r²SCAN+rVV10 run on free-standing (110) slab of monoclinic (P21/c) ZrO₂ with 8 cation layers, at -3% biaxial strain, bare (remark: not checked against measurements) finished: effective coordination number in cation layer 1 from the surface, averaged over both faces = 5.4, effective coordination number in cation layer 2 from the surface, averaged over both faces = 6.6, effective coordination number in cation layer 3 from the surface, averaged over both faces = 6.8, effective coordination number in cation layer 4 from the surface, averaged over both faces = 6.7
r²SCAN+rVV10 run on isolated slab with 8 metal-atom layers built from bulk ferroelectric Pca21 HfO₂ in the (011) orientation, polar axis c, with 1 × (O added as a peroxide) on each face per 37 Å² cell (remark: not checked against measurements; it may have no barrier to the lower form; only metastable) finished: mean cation–O bond length for 3-coordinate O on the positively polarized surface = 2.12 Å, mean Bader charge q_B of μ_3-O at the surface on the positive side of the polarization = -1.31 e, mean bond length of peroxide O bound to 2 cations (at the polarization's positive face) = 2.22 Å, mean Bader charge of peroxide O bound to 2 cations (at the polarization's positive face) = -0.69 e
DFT (r2SCAN) run on cubic carbon (C) in Fd3̄m, cubic, in tension along [210], other stresses relaxed (remark: past the first instability in r2SCAN) finished: Cauchy stress at 20% tensile strain = 127.0 GPa, Cauchy stress at 22.5% tensile strain = 129.6 GPa, Cauchy stress at 25% tensile strain = 129.6 GPa, Cauchy stress at 27.5% tensile strain = 127.1 GPa, Cauchy stress at 30% tensile strain = 122.0 GPa
r²SCAN+rVV10 run on single Zn adatom on H-terminated Si(111) (one H per surface Si atom) (remark: this method missed its lab check on barriers) finished: lowest-barrier direction's hop activation energy = 0.013 eV
RPBE//rev-vdW-DF2 run on the reaction Ru(EtCp)2* → Ru(EtCp)* + (EtCp)* on Ru(0001) precovered with 7.5 O per nm², 1.59 nm² cell (remark: the clean surface's value is doubtful; DFT didn't follow the whole path) finished: transition-state energy relative to that on the clean surface, both referenced to the gas phase = -0.10 eV
r²SCAN+rVV10 on r²SCAN geometries run on interstitial Tl solute atom in hydrogen-containing amorphous silicon nitride (SiN:H, 20% H), charge +2, Fermi level at mid-gap, mean over cells' lowest sites (remark: not checked against measurements; the glass is a bond-switching model; charge or spin leaves the guest in some cells; the guest binds to a flaw of the glass in some cells) finished: E_sol (ref. bulk Tl) = 3.10 eV, solution energy (atomic Tl reference) = 0.74 eV
ωB97X-D3(BJ) run on intermediate in the insertion reaction AlF₃ + SiH₂ → Al(SiH₂F)F₂ in the gas phase, singlet, with both the old and the new bonds finished: entropy relative to the separated reactants at 298 K and 1 bar = -137.8 J/(mol K), Hirshfeld charge of the first reactant fragment = -0.16 e
ωB97M(2)//PBE0-D3(BJ) run on the gas-phase reaction Zr(OMe)4(NCMe) → Zr(OMe)4 + MeCN, NCMe: acetonitrile (remark: not checked against measurements) finished: bond strength as the dissociation enthalpy at T = 298 K = 25.4 kJ mol⁻¹
CCSD(T)//ωB97X-D3(BJ) run on gas-phase dissociation SiCl2(SMe2) → SiCl2 + Me2S (remark: not checked against measurements) finished: BDE at 0 K = 0.70 eV
DFT (r2SCAN) run on bixbyite In2O3 in Ia-3, Pd on In's site, in its lowest form at each charge (remark: not checked against measurements) finished: relaxation volume for q = +1, E_F at the VBM = -5.8 Å3, defect relaxation volume in charge state +1 at E_F = E_CBM = -0.4 Å3, sensitivity of the defect formation energy to biaxial tensile strain in the (001) plane, charge state +1, electron chemical potential at the VBM = 62 meV/%, strain derivative of the defect formation energy for uniaxial stress along [110] (tensile strain positive), charge state +1, E_F at the VBM, minimum over defect orientations = 16 meV/%, strain coefficient of the formation energy (tension positive) for uniaxial loading along [110] with free lateral relaxation, most positive over orientations, charge +1, Fermi level at E_V = 26 meV/%
r²SCAN+rVV10 run on single Li atom on freestanding monolayer 1H-MoSe₂ with a V_Mo defect, where it lands finished: Bader effective charge of Li, positive for electron loss = 0.88 e, atomic moment of lithium by Hirshfeld analysis = 0.01 Bohr magnetons, total spin magnetic moment = 1 Bohr magnetons, nearest-neighbor Li–Se distance = 2.62 Å
PBE0-D3(BJ) run on gaseous PtCl4 finished: central-atom-to-ligand Pt-Cl distance = 2.220 Å, intrinsic atomic orbital partial charge on the central platinum = 0.98 e, central-atom Pt charge from Bader charge analysis = 0.99 e
scalar-relativistic LDA run on neutral C atom interacting with a neutral Zr atom in vacuum, lowest electronic state found, relative to the separate atoms (remark: not checked against measurements) finished: interatomic potential at 0.4 Å = 974.9 eV, interatomic potential at 0.45 Å = 704.3 eV, interatomic potential at 0.5 Å = 521.8 eV, interatomic potential at 0.6 Å = 302.1 eV, interatomic potential at 0.7 Å = 178.7 eV, interatomic potential at 0.8 Å = 104.1 eV
r²SCAN+rVV10 run on amorphous SiO2 with 4.1 OH per nm², bis(cyclopentadienyl)dihydridomolybdenum adsorbed on a full inhibitor layer of (dimethylamino)trimethylsilane (bound by SiMe3(NMe2) + H* → SiC3H9* + C2H7N; 2.8 per nm²), less one molecule per cell,, 1.45 nm² cell (remark: not checked against measurements; one patch of a glass that a learned potential made; the slab has a lower form) finished: molecular adsorption energy, E(surface + molecule) − E(surface) − E(molecule) = -0.71 eV
r²SCAN+rVV10//rev-vdW-DF2 run on elementary step CH₂CCHCCH₂* → CH₂CCHCCH* + H* on the Si-terminated (011) surface of PtSi (axes b < a < c) (remark: not checked against measurements) finished: surface reaction energy ΔE, each adsorbate in its own cell = -0.28 eV
r²SCAN on HSE06 geometries run on β-Si3N4 in P63/m, C on N's site next to interstitial O, charge +2, spin 1/2, on the N site with 3 Si at a mean 1.73 Å, about C1 symmetry, nucleus: Si with 3 N at 1.70 to 1.72 Å and 1 C at 1.85 Å, 1.85 Å from the atom with the most spin (remark: the isotropic part lacks core polarization) finished: Fermi-contact hyperfine coupling a for silicon-29 = 41.6 MHz, anisotropic ²⁹Si hyperfine constant b (A∥ = a + 2b) = 2.66 MHz